DFT results

Q: What does HSE06 + SOC give for conduction electrons in tetragonal Ba2Sc2O5 (P4/mmm, tetragonal)?
A: The Seebeck coefficient at 600 K (doping 1e+18 per cm³) is -545 μV/K, the Seebeck coefficient at 600 K (doping 1e+19 per cm³) is -348 μV/K, the Seebeck coefficient at 600 K (doping 1e+20 per cm³) is -165 μV/K and the Seebeck coefficient at 600 K (doping 1e+21 per cm³) is -46 μV/K.

Task: estimate the r2SCAN + SOC result for positive charge carriers (holes) in monoclinic La3YSc4O12 (Pm, monoclinic).
Answer: Seebeck coefficient at 600 K (doping 1e+18 per cm³) 804 μV/K, Seebeck coefficient at 600 K (doping 1e+19 per cm³) 606 μV/K, Seebeck coefficient at 600 K (doping 1e+20 per cm³) 408 μV/K and Seebeck coefficient at 600 K (doping 1e+21 per cm³) 214 μV/K

Task: estimate the HSE06 + SOC result for electrons in ilmenite-type CuVO3 (R-3).
Answer: Seebeck coefficient at 600 K (doping 1e+18 per cm³) -824 μV/K, Seebeck coefficient at 600 K (doping 1e+19 per cm³) -625 μV/K, Seebeck coefficient at 600 K (doping 1e+20 per cm³) -427 μV/K and Seebeck coefficient at 600 K (doping 1e+21 per cm³) -232 μV/K

Task: estimate the r2SCAN + SOC result for positive charge carriers (holes) in cubic GaTaF6 (Fm-3m, cubic).
Answer: Seebeck coefficient at 600 K (doping 1e+18 per cm³) 715 μV/K, Seebeck coefficient at 600 K (doping 1e+19 per cm³) 517 μV/K, Seebeck coefficient at 600 K (doping 1e+20 per cm³) 320 μV/K and Seebeck coefficient at 600 K (doping 1e+21 per cm³) 138 μV/K